{"formula": "NiSi2", "sg": "Fm-3m", "case": "As migration by the vacancy mechanism, path: the lowest for long-range travel, on Si's site, paired with a vacancy of Si", "xc": "PBEsol", "remark": "not checked against measurements", "ΔP_min, lowest principal value of the transition-state elastic dipole tensor less the orientational average of the ground-state one (P > 0 for expansion) [eV]": 0.5, "ΔP2 (ΔP1 ≤ ΔP2 ≤ ΔP3), principal values of the saddle-point elastic dipole minus the orientation-averaged ground-state dipole, positive = expansive [eV]": 2.2, "highest principal value of the activation elastic dipole tensor (saddle point minus orientation-averaged ground state, positive for expansion) [eV]": 4.7}
{"formula": "theta-Al2O3", "sg": "C2/m", "case": "F on O's site next to a vacancy of Al, in its lowest form at each charge", "xc": "r2SCAN", "remark": "not checked against measurements", "lowest principal elastic dipole moment at charge -2 and EF = Ev (positive sign: defect expands the lattice) [eV]": -20.3, "intermediate principal value of the elastic dipole tensor (positive = expansive) for charge state -2, Fermi level at the VBM [eV]": 2.1, "maximum eigenvalue of the elastic dipole tensor Pij for q = -2 and EF = E_VBM (positive = expansive) [eV]": 8.2}
{"formula": "amorphous form of InGaZnO4", "case": "O atom (bonded to 3 In and 1 Ga; 3.45 Å from the defect) at an O vacancy holding one H (charge -1; as H on metal; the missing O was bonded to 1 In, 1 Ga and 1 Zn; nearest metals In at 1.9 Å, Ga at 2.1 Å, Zn at 2.1 Å, Ga at 2.8 Å and Ga at 3.2 Å)", "xc": "LAK on r²SCAN geometries", "remark": "such values missed their lab check; a learned potential made the glass; it may ionize in a larger cell; metals trap two of the electrons, and in HSE06 such forms are almost never as stable as charge +1", "¹⁷O quadrupole coupling constant (C_Q) [MHz]": 1.85}
{"formula": "clean Co(0001)", "case": "etch step NF3(g) → 2 F (each on 3 Co) + NF (on 3 Co) (NF3 breaking its N-F bond), simulation cell with a 0.84 nm² cross-section parallel to the surface", "xc": "transition-state theory on rev-vdW-DF2//r²SCAN+rVV10", "remark": "not checked against measurements", "base-10 logarithm of the forward rate per unoccupied site in s⁻¹, from the gas at 1 Torr, 600 °C": 3.9}
{"formula": "ZrO2 in the polar orthorhombic (Pca2₁) phase with anion-site N (3.12%) and compensating vacancies on 1.56% of the O sites", "case": "(111)-oriented film, +2% biaxial strain, Zr32O61N2 supercell", "xc": "r²SCAN+rVV10", "V/N_cation [Å³]": 34.75, "average polar anion displacement relative to the fluorite structure [Å]": 0.251, "half the trace of the in-plane stress tensor (tensile positive) [GPa]": 6.2}
{"formula": "aqueous etch step in which H2O cleaves the Ge-Ge bond of Ge(GeH3)(OH)2-GeH3 (cluster model of Ge) with assistance from NH3", "case": "3 added explicit waters, c(etchant) = 1 mol/L, along the associative path", "xc": "LC-ωPBE-D3(BJ)/SMD//B3LYP-D4", "remark": "this method missed its lab check; the change with temperature is unreliable; ωB97M-V's barriers for Ge and SiGe are far above those from measured etch rates", "log10 of the Eyring rate constant per bond (s⁻¹) at 80 °C and 1 M etchant": -5.0}
{"formula": "CH3Cl* dissociation to CH3* + Cl* at the (110) surface of molybdenum", "xc": "RPBE//rev-vdW-DF2", "activation energy (Ea) relative to the adsorbed reactant state [eV]": 0.28, "transition-state energy relative to the gas-phase reactant [eV]": 0.27}
{"formula": "Si dangling bond (backed by two Si and one O) near the interface of SiO2 on Si(001) (model 3)", "case": "0.7 Å into the Si from interface 2, total charge +1, reaction: Si-H + H on an anion → bare Si + H2", "xc": "HISS", "remark": "one path at one site in one model; the H2 is bound to the site; the same calculation in HSE06 missed its lab check", "IS energy vs. isolated DB⁰ + H2(g) + h⁺ at the Si VBM [eV]": -0.46, "ETS − [E(DB⁰) + E(H2, gas) + E(h⁺ at Si VBM)] [eV]": -0.19, "relative energy of the final state (zero = isolated neutral dangling bond + H2 gas + hole at EV of Si) [eV]": -0.27}
{"formula": "cristobalite-like GeSe2", "sg": "I-42d", "case": "Mg_Ge, growth conditions chosen to minimise the dopant's formation energy, chemical potentials of -3.02 eV (Mg) and -0.9 eV (Ge) referenced to the elements", "xc": "r²SCAN+rVV10 with HSE06 band edges + a polaron self-interaction correction", "remark": "not checked against measurements", "E_f(q = -1, EF = E_VBM) [eV]": 2.82}
{"formula": "clean Si(001)-(2×1) surface", "case": "reaction Al (second layer) + Si (top layer) → Al (top layer) + Si (second layer) (direct exchange between the top two layers; the two bonded atoms swap places directly, with no adatom or vacancy to help), cell cross-section 2.36 nm² parallel to the surface", "xc": "rev-vdW-DF2//r²SCAN+rVV10", "remark": "not checked against measurements", "reaction energy ΔE [eV]": -0.38, "ΔE_rxn, product at the best site found [eV]": -0.51}
{"formula": "adsorbed CH3CHCH on Cu(111)", "xc": "optB88-vdW//rev-vdW-DF2", "remark": "the same calculation in rev-vdW-DF2 missed its lab check", "formation energy relative to CH4(g) and H2(g) [eV]": 3.16}
{"formula": "InAl7N8", "sg": "Cm", "case": "B_N, ordered compound, not a random alloy, Wyckoff site 2a, 4 × Al at d_avg = 1.94 Å", "xc": "DD-RSH-CAM", "closest boron–nitrogen distance, charge state +4 [Å]": 1.48, "B dopant offset from the lattice site at q = +4 [Å]": 1.89, "closest boron–aluminum distance, charge state +1 [Å]": 2.20, "B dopant offset from the lattice site at q = +1 [Å]": 0.07, "closest boron–aluminum distance, charge state 0 [Å]": 2.11, "B dopant offset from the lattice site at q = 0 [Å]": 0.01}
{"formula": "gaseous W(PH3)⁺", "case": "sextet, cation of: (phosphine)tungsten", "xc": "ωB97X-D3(BJ)", "zero-point energy [eV]": 0.748, "smallest harmonic wavenumber [1/cm]": 314, "highest harmonic vibrational frequency [1/cm]": 2536}
{"formula": "tetragonal SnO2 (P42/mnm) doped with 5.7×10²⁰ cm⁻³ Ta (2.08% of the Sn sites)", "case": "periodic dopants in the neutral charge state, lattice vectors of the r2SCAN-relaxed undoped host, spin-orbit effects omitted", "xc": "LAK on r²SCAN geometries", "remark": "the same calculation in HSE06 missed its lab check", "EF − E_VBM [eV]": 3.077, "upward shift of the absorption onset energy [eV]": 1.021, "electron optical effective mass [m_e]": 0.356, "bare plasma energy [eV]": 1.49}
{"formula": "elementary step CH2CHC* → CH2* + CHC* on the Co/Si termination of CoSi(100) in the presence of 15.4 preadsorbed Si atoms/nm²", "case": "1.17 nm² of surface per periodic cell", "xc": "rev-vdW-DF2", "remark": "this method missed its lab check on clean surfaces' barriers; the surface itself rearranges; the barrier may be too high, as the path starts above the reactants' lowest state", "Ea,rev (from separately adsorbed products) [eV]": 2.77}
{"formula": "(2×2)-O_fcc/Ir(111) at θ_O = 0.25", "case": "surface Ir atom (bonded to 9 Ir, and to Si of the adsorbate; 1.2 Å below the adsorbate-free surface's top heavy atom) beside intact adsorbed SiF2, at a coverage of 0.98/nm²", "xc": "r²SCAN+rVV10", "remark": "a bond of the surface opens", "shortest Ir–Ir bond [Å]": 2.71, "longest Ir–Ir bond length [Å]": 2.76, "distance from surface Ir to the bonded Si atom of the adsorbate [Å]": 2.36}